Computed values

Ge3Si (No. 156), +1.8% shear strain between [1-100] and [0001]
functional: PBE0
theoretical direct band gap: 1.354 eV

In2PAs (No. 166)
functional: GGA-PBE
formation energy from the elements: -0.02 eV per atom

Zr2Co2BiSb (R3m)
functional: r2SCAN meta-GGA
remark: doubtful: it includes the strain energy of another functional's geometry
formation energy from the elements: -0.61 eV per atom

NiSbTe4 (P2/m), +1.6% biaxial strain in the (010) plane, other dimensions held
functional: GGA-PBEsol
density of states within about 0.2 eV of the Fermi energy: 0.600 states/eV per atom